Calculated properties

## monoclinic V₂SnPt₂Se₁₀ in No. 8, 2D sheet, 1 layer
r2SCAN+D3(BJ) results
cleaving energy: 0.41 J m⁻²

## monoclinic In₈Te₂Se₃S₃ in No. 8, 2D sheet, 1 layer
r2SCAN+D3(BJ)-ATM results
cleaving energy: 0.21 J m⁻²

## orthorhombic HfNAt in No. 59, 2D sheet, 1 layer
HSE06+D3 results
cleaving energy: 0.19 J m⁻²

## monoclinic zirconium triselenide in No. 11, 2D sheet, 1 layer
r2SCAN+D3(BJ) results
cleaving energy: 0.36 J m⁻²

## monoclinic TeSe₂ in No. 5, 2D sheet, 1 layer
rVV10 results
cleaving energy: 0.49 J m⁻²

## triclinic ZrS₂I₂ in No. 2, 2D sheet, 2 layers
r2SCAN+D3(BJ) results
cleaving energy: 0.22 J m⁻²

## trigonal ZrP₂O₆F₂ in No. 164, 2D sheet, 2 layers
vdW-DF2 results
cleaving energy: 0.45 J m⁻²

## monoclinic In₂Po₅ in No. 12, 2D sheet, 1 layer
rVV10 results
cleaving energy: 0.44 J m⁻²

## rhombohedral germanium monophosphide in No. 160, 2D sheet, 3 layers
rVV10 results
cleaving energy: 0.41 J m⁻²

## trigonal Hf₃S₄Se₂ in No. 157, 2D sheet, 4 layers
HSE06+D3 results
cleaving energy: 0.26 J m⁻²

## monoclinic HPbOI in No. 12, 2D sheet, 2 layers
r2SCAN+rVV10 results
cleaving energy: 0.48 J m⁻²

## hexagonal bismuth telluride chloride in No. 186, 2D sheet, 1 layer
DFT (LDA) results
cleaving energy: 0.27 J m⁻²

## monoclinic ZrTeS₄ in No. 12, 2D sheet, 3 layers
HSE06+D3 results
cleaving energy: 0.23 J m⁻²

## GaSeF in Pnnm, sheet, 1 layer
rev-vdW-DF2 results
cleaving energy: 0.33 J m⁻²

## tetragonal YBiO₂I₂ in No. 99, 2D sheet, 3 layers
MACE-MPA-0+D3(BJ) (machine-learned potential) results
cleaving energy: 0.32 J m⁻²

## monoclinic In₂Ga₂Se₅Te in No. 8, 2D sheet, 1 layer
rVV10 results
cleaving energy: 0.35 J m⁻²

## rhombohedral Ta₃CSe₃ in No. 148, 2D sheet, 2 layers
vdW-DF3-opt2 results
cleaving energy: 0.40 J m⁻²

## monoclinic PtSn₂Nb₂S₁₀ in No. 8, 2D sheet, 2 layers
PET-MAD-S 1.6+D3(BJ) (machine-learned potential) results
cleaving energy: 0.37 J m⁻²

## MoTlOCl4 in C2, sheet, 1 layer
DFT (LDA) results
remark: doubtful
cleaving energy: 0.31 J m⁻²

## rhombohedral hafnium(IV) selenide in No. 166, 2D sheet, 4 layers
rVV10 results
cleaving energy: 0.38 J m⁻²

## orthorhombic ScTeI in No. 59, 2D sheet, 3 layers
rVV10 results
cleaving energy: 0.33 J m⁻²

## trigonal Nb₃S₄ in No. 164, 2D sheet, 2 layers
rVV10 results
cleaving energy: 0.49 J m⁻²

## monoclinic Bi₂Sb₂Se₃Te₃ in No. 10, 2D sheet, 1 layer
DFT (LDA) results
cleaving energy: 0.30 J m⁻²

## trigonal Na₂H₆PtO₆ in No. 147, 2D sheet, 2 layers
r2SCAN+D3(BJ) results
cleaving energy: 0.64 J m⁻²

## monoclinic ordered HfS₀.₂Se₁.₈ in No. 8, 2D sheet, 2 layers
PET-OMat-S+D3(BJ) (machine-learned potential) results
cleaving energy: 0.44 J m⁻²

## monoclinic InSbSe in No. 8, 2D sheet, 1 layer
rev-vdW-DF2 results
cleaving energy: 0.27 J m⁻²

## monoclinic CdMn₂Br₆ in No. 12, 2D sheet, 2 layers
r2SCAN+rVV10 results
cleaving energy: 0.21 J m⁻²

## monoclinic W₃S₄Te₂ in No. 8, 2D sheet, 2 layers
rVV10 results
cleaving energy: 0.56 J m⁻²

## monoclinic CuSe₂Cl in No. 14, 2D sheet, 3 layers
r2SCAN+D3(BJ) results
cleaving energy: 0.34 J m⁻²

## orthorhombic AgCoCl₃ in No. 36, 2D sheet, 2 layers
rVV10 results
remark: not the ground state
cleaving energy: 0.28 J m⁻²

## monoclinic WMoS₂Se₂ in No. 10, 2D sheet, 2 layers
HSE06+D3 results
cleaving energy: 0.39 J m⁻²

## In2Ga2Se3Te in Pm, sheet, 3 layers
vdW-DF results
cleaving energy: 0.15 J m⁻²